Calculated properties

compound; space group; system; functional; remark; vacuum work function [eV]
Ni3Ir2(10-11) surface; R-3m; 9.1 Å film; r2SCAN; -; 4.9
Ca5Ag; P4/mmm; (101) surface, 11.0 Å film; r2SCAN+SOC; -; 2.8
PdPt3(0001) surface; P63/mmc; 7.0 Å film; LDA; -; 6.1
MoReW2S6Se2; -; free-standing 2D crystal; PBEsol; doubtful; 4.4
CrTi2(101) surface; I4/mmm; 11.6 Å film; r2SCAN+rVV10; -; 3.6
LaO2; P-1; (100) surface, 8.8 Å film; rMS-RPBEl; -; 4.6
SnAg5Sc6; -; (001)-oriented film, about 7 Å thick ({110} on the underlying cubic axes), with Cd for the outermost Ag; v2-sregTM; -; 4.1
Pd6BBi2; Fm-3m; (111) surface, 9.6 Å film; r2SCAN; -; 4.5
BaNiSn2; R-3m; (11-20) surface, 8.7 Å film; r2SCAN; -; 3.3
NiLaGe3(100) surface; I4mm; 6.6 Å film; HISS; -; 4.0
YAgAl4Ge2; R-3m; (11-20) surface, 8.4 Å film; r2SCAN; -; 4.2
Zn2AgPt2(100) surface; P4/mbm; 11.0 Å film; HSEsol; -; 4.7
Zr2HfSe3Te3; -; As substituting for Te (As_Te) (site 3 of 3) in a sheet, 1 in 9; r2SCAN+SOC; -; 5.4
AgHfSc; -; (001)-oriented film, about 12 Å thick ({001} on the underlying tetragonal axes), with Y for the outermost Sc; HSE06; -; 3.6
CuNb2; -; (001)-oriented film, about 9 Å thick; HISS; -; 3.4
Cu5Rh2(001) surface; C2/c; 10.0 Å film; r2SCAN; -; 4.4